DFT results

formula & system & functional & remark & result \\
\hline
PH on the mixed cobalt/silicon-terminated CoSi$_{2}$ (110) surface & - & r2SCAN+rVV10//rev-vdW-DF2 & the same calculation in rev-vdW-DF2 missed its lab check & E$_{f}$ (vs. PH$_{3}$(g), H$_{2}$(g)) -1.07 eV \\
SiH$_{3}$ adsorbed on Mo(321) with an Br precoverage of 6.3 nm⁻² & 1.11 nm² cell & RPBE//rev-vdW-DF2 & the same calculation in rev-vdW-DF2 missed its lab check on clean surfaces; the layer rearranges into a higher form than its reference, and a lower one may exist & E$_{f}$ (vs. SiH$_{4}$(g), H$_{2}$(g)) -0.78 eV; coverage-induced change in adsorption energy from the clean surface (positive if weaker) 1.11 eV \\